Formula; Space group; System; Theory; Remark; Result
Au2AgIn2Sn; P-4m2; Ni substituting for Au, 1 in 8; PBEsol; -; density of states N(E) averaged over approximately EF ± 0.4 eV 0.374 states/eV per atom
Al4Co3Cu; P2/m; platinum substituting for copper, 1 in 4; r2SCAN+rVV10; -; density of states N(E) averaged over approximately EF ± 0.4 eV 0.476 states/eV per atom
BCo2LaP; I4mm; -; MS-B86bl; -; density of states N(E) averaged over approximately EF ± 0.4 eV 0.547 states/eV per atom
AlCr; P4/nmm; -; HSE12s; -; density of states N(E) averaged over approximately EF ± 0.4 eV 0.343 states/eV per atom
SSc6Se5; C2/m; -; LDA; -; density of states N(E) averaged over approximately EF ± 0.4 eV 0.382 states/eV per atom
Mg2La3C; P2/m; -; PBEsol+D3(BJ); doubtful: the average over energy may be far from the value at the Fermi level itself, and can even change the other way; density of states N(E) averaged over approximately EF ± 0.4 eV 0.858 states/eV per atom
AlCa2Ge3Zn4; P-4m2; gallium substituting for germanium (5-fold site), 1 in 12; r2SCAN; -; density of states N(E) averaged over approximately EF ± 0.4 eV 0.189 states/eV per atom
Co14FeGe; P4/mmm; neutral oxygen interstitial, 32-atom cell; OFR2; -; "density of states N(E) averaged over approximately EF ± 0.4 eV 1.006 states/eV per atom; electron spin polarization in an energy window around EF -56.99 %; M_tot per cell 48.05 Bohr magnetons; largest on-site spin moment 2.561 Bohr magnetons"
In2Ir2Sr; P4/nmm; neutral antisite indium on the iridium sublattice (4-fold site), 30-atom cell; r2SCAN+D3(BJ)-ATM; -; density of states N(E) averaged over approximately EF ± 0.4 eV 0.441 states/eV per atom
HfTa5W6; Immm; -; HISS; -; density of states N(E) averaged over approximately EF ± 0.4 eV 0.739 states/eV per atom
Ge3RhY3; P-1; indium substituting for germanium (next to 1 Ge, 3 Rh and 5 Y), 1 in 12; HSE12s; -; density of states N(E) averaged over approximately EF ± 0.4 eV 0.496 states/eV per atom
Sb2SiY4; I-42d; -; HSEsol; -; density of states N(E) averaged over approximately EF ± 0.4 eV 0.692 states/eV per atom